r²SCAN predicts that AgZnPO4 (silver zinc phosphate) (space group I-4) (remark: doubtful) has a hole effective mass m_h* harmonically averaged over directions of 1.901 m₀.
r²SCAN gives Mg2Cd3S2Te3 (space group Imm2) a hole effective mass m_h* harmonically averaged over directions of 0.531 m₀.
r²SCAN predicts that Cs2P2S5O (space group Imm2) (remark: doubtful) has a hole effective mass m_h* harmonically averaged over directions of 1.712 m₀.
r²SCAN predicts that GaAl2As2Bi (space group I-4m2) has a hole effective mass m_h* harmonically averaged over directions of 0.118 m₀.
r²SCAN gives KRb3Ge2As4 (space group Cm) a hole effective mass m_h* harmonically averaged over directions of 0.989 m₀, a highest phonon frequency at q = 0 for the cell used in the calculation of 269.2 cm⁻¹ and a mixing enthalpy with respect to Ibam Rb2GeAs2 and Ibam K2GeAs2 of 2.390 meV per atom.
PBEsol gives RbLi2CuS2 (space group I4/mmm) a hole effective mass m_h* harmonically averaged over directions of 1.104 m₀, an elastic tensor component C11 of 51.35 GPa, an elastic tensor component C12 of 14.04 GPa, an elastic tensor component C13 of 24.88 GPa and an elastic tensor component C33 of 58.89 GPa.
AM05 predicts that RbKH2 (space group R3m) (remark: doubtful) has a hole effective mass m_h* harmonically averaged over directions of 1.064 m₀.
PBEsol predicts that ScAgS2 (space group C2) has a hole effective mass m_h* harmonically averaged over directions of 0.603 m₀, a VRH shear modulus G of 24.06 GPa, a Young's modulus E in the Hill approximation of 64.79 GPa, a ν_H of 0.346 and an isotropic aggregate V_P of 4.626 km/s.
r²SCAN predicts that CsRbLi2SnSe4 (space group P2) has a hole effective mass m_h* harmonically averaged over directions of 1.260 m₀.
rev-vdW-DF2 gives Lu2IClBr4 (space group P1) (remark: doubtful) a hole effective mass m_h* harmonically averaged over directions of 1.643 m₀.
optPBE-vdW gives BaPb2S3 (space group Immm) (remark: doubtful) a hole effective mass m_h* harmonically averaged over directions of 0.370 m₀.
PBEsol predicts that Ca4SnTe5 (space group I4/mmm) has a hole effective mass m_h* harmonically averaged over directions of 0.096 m₀.
PBEsol gives CsNaCdS2 (space group P3m1) (remark: doubtful) a hole effective mass m_h* harmonically averaged over directions of 0.845 m₀.
HSE06 predicts that Cs4KF5 (space group I4) (remark: doubtful) has a hole effective mass m_h* harmonically averaged over directions of 1.906 m₀.
OFR2 gives Sc4GaN5 (space group Immm) a hole effective mass m_h* harmonically averaged over directions of 0.413 m₀.
v2-sregTM gives Cd2ScIn3O8 (space group R-3m) a hole effective mass m_h* harmonically averaged over directions of 1.376 m₀.